amorphous oxide of Ga and Zn in the atomic ratio 2:1, O atom (bonded to 2 Ga and 1 Zn; 3.08 Å from the defect) at an O vacancy holding one H (charge +1; as H on metal; the missing O was bonded to 2 Ga and 1 Zn; nearest metals Ga at 1.9 Å, Zn at 2.0 Å, Ga at 2.5 Å, Ga at 2.5 Å and Zn at 3.5 Å) / HSE06 on r2SCAN geometries (remark: such values missed their lab check; a learned potential made the glass; includes a lasting rearrangement of the glass) / ¹⁷O NMR quadrupolar coupling parameter C_Q: 5.75 MHz
amorphous In-Ga-Zn-O (In:Ga:Zn = 1:2:1), O atom (bonded to 1 In, 2 Ga and 1 Zn; 2.51 Å from the defect) at interstitial H (charge -1; as H on metal; nearest metals Ga at 1.6 Å, In at 2.1 Å, Zn at 2.9 Å, Zn at 3.4 Å and Zn at 3.4 Å) / r2SCAN (remark: such values missed their lab check; a learned potential made the glass; usually not the lowest form at this charge; includes a lasting rearrangement of the glass) / ¹⁷O NMR quadrupolar coupling parameter C_Q: -1.50 MHz / asymmetry parameter of the nuclear quadrupole interaction: 0.88
a-InGaZnO4 (cooling rate 3 K/ps), O atom (bonded to 1 In, 1 Ga and 1 Zn at 1.88 to 2.05 Å), defect-free, quenched sample 6 / HSE06 on r2SCAN geometries (remark: such values missed their lab check; a learned potential made the glass) / ¹⁷O NMR quadrupolar coupling parameter C_Q: 6.16 MHz
amorphous In-Ga-Zn oxide (In:Ga:Zn = 2:1:2), O atom (bonded to 2 In, 1 Ga and 1 Zn; 2.88 Å from the defect) at an O vacancy holding one H (charge -1; as H on metal; the missing O was bonded to 2 In and 2 Zn; nearest metals In at 2.0 Å, Zn at 2.0 Å, In at 2.1 Å, Zn at 2.3 Å and Ga at 3.4 Å) / HSE06 on r2SCAN geometries (remark: such values missed their lab check; a learned potential made the glass; it may ionize in a larger cell; metals trap two of the electrons, and in HSE06 such forms are almost never as stable as charge +1) / ¹⁷O NMR quadrupolar coupling parameter C_Q: 3.02 MHz
amorphous oxide of In and Zn in the atomic ratio 1:2, O atom (bonded to 2 In and 2 Zn; to 2 In and 1 Zn without the defect; 3.53 Å from the defect) at interstitial H (charge +1; as a hydroxyl; nearest metals Zn at 2.3 Å, Zn at 2.5 Å, In at 2.7 Å, In at 2.7 Å and In at 2.7 Å) / r2SCAN (remark: such values missed their lab check; a learned potential made the glass) / ¹⁷O NMR quadrupolar coupling parameter C_Q: -2.59 MHz / asymmetry parameter of the nuclear quadrupole interaction: 0.86
amorphous In-Ga-Zn oxide (In:Ga:Zn = 2:1:3), O atom (bonded to 1 In and 3 Zn; 2.51 Å from the defect) at an O vacancy holding one H (charge -1; as H on metal; the missing O was bonded to 1 In and 2 Zn; nearest metals Zn at 1.2 Å, In at 1.8 Å, Zn at 2.0 Å, Zn at 3.2 Å and Zn at 3.3 Å) / HSE06 on r2SCAN geometries (remark: such values missed their lab check; a learned potential made the glass; it may ionize in a larger cell; metals trap two of the electrons, and in HSE06 such forms are almost never as stable as charge +1) / ¹⁷O NMR quadrupolar coupling parameter C_Q: 3.41 MHz
amorphous In-Ga-Zn-O (In:Ga:Zn = 1:4:1), O atom (bonded to 3 Ga; 2.88 Å from the defect) at an O vacancy (charge +2; the missing O was bonded to 1 In and 2 Ga; nearest metals Ga at 2.6 Å, In at 2.6 Å, Ga at 2.8 Å, Ga at 3.0 Å and Ga at 3.2 Å) / r2SCAN (remark: such values missed their lab check; a learned potential made the glass) / ¹⁷O NMR quadrupolar coupling parameter C_Q: 4.94 MHz / asymmetry parameter of the nuclear quadrupole interaction: 0.13
amorphous oxide of In and Zn in the atomic ratio 2:1, O atom (bonded to 3 In and 1 Zn; 2.82 Å from the defect) at an O vacancy holding two H (charge 0; as two H on metals; the missing O was bonded to 4 In; nearest metals In at 1.7 Å, In at 2.4 Å, In at 2.4 Å, In at 2.8 Å and Zn at 3.7 Å) / LAK on r2SCAN geometries (remark: such values missed their lab check; a learned potential made the glass; includes a lasting rearrangement of the glass; the sign means little, as η is near 1) / ¹⁷O NMR quadrupolar coupling parameter C_Q: 2.16 MHz
amorphous Ga-Zn oxide (Ga:Zn = 5:1), O atom (bonded to 3 Ga; 3.00 Å from the defect) at an O vacancy with one H 2.4 Å away (charge -1; as H on metal; the missing O was bonded to 2 Ga and 1 Zn; the metals nearest to the vacant site are Ga at 1.5 Å, Zn at 1.7 Å, Ga at 2.1 Å, Ga at 2.6 Å and Ga at 2.9 Å) / LAK on r2SCAN geometries (remark: such values missed their lab check; a learned potential made the glass; metals trap two of the electrons; the sign means little, as η is near 1) / ¹⁷O NMR quadrupolar coupling parameter C_Q: 4.52 MHz
amorphous In-Ga-Zn-O (In:Ga:Zn = 3:2:1), O atom (bonded to 2 In, 1 Ga and 1 Zn; 3.97 Å from the defect) at interstitial H (charge -1; as a hydroxyl; nearest metals Ga at 2.4 Å, In at 2.5 Å, In at 2.8 Å, In at 3.0 Å and In at 3.6 Å) / HSE06 on r2SCAN geometries (remark: such values missed their lab check; a learned potential made the glass; it may ionize in a larger cell; metals trap two of the electrons, and in HSE06 such forms are almost never as stable as charge +1) / ¹⁷O NMR quadrupolar coupling parameter C_Q: -3.38 MHz
amorphous oxide of In and Ga in the atomic ratio 1:1, O atom (bonded to 1 In and 2 Ga; 3.96 Å from the defect) at interstitial H (charge +1; as a hydroxyl; nearest metals Ga at 2.3 Å, Ga at 2.5 Å, In at 2.7 Å, In at 2.8 Å and Ga at 3.3 Å) / HSE06 on r2SCAN geometries (remark: such values missed their lab check; a learned potential made the glass; includes a lasting rearrangement of the glass) / ¹⁷O NMR quadrupolar coupling parameter C_Q: 4.77 MHz
amorphous In-Ga-Zn-O (In:Ga:Zn = 2:3:1), O atom (bonded to 1 In, 1 Ga and 1 Zn at 1.83 to 2.18 Å), defect-free, quenched sample 6 / HSE06 on r2SCAN geometries (remark: such values missed their lab check; a learned potential made the glass) / ¹⁷O NMR quadrupolar coupling parameter C_Q: 6.16 MHz